| formula | case | method | IAO partial charge of Mn [e] | mean intrinsic atomic orbital charge per ethanolamine ligand [e] | mean IAO partial charge on the H₂O ligands [e] | IAO partial charge of the most positively charged hydrogen atom [e] | Mn atomic spin density |
|---|---|---|---|---|---|---|---|
| [Mn(C2H7NO)2(H2O)2]2+ in water | distorted octahedral, sextet, ligand bound by 2 alcohol OH and 2 amine N, protonated at coordinated alcohol O ×2; ligand, in any protonation state: ethanolamine | ωB97M-V/SMD//B3LYP-D4 with no outer waters | 1.43 | 0.20 | 0.08 | 0.435 | 4.80 |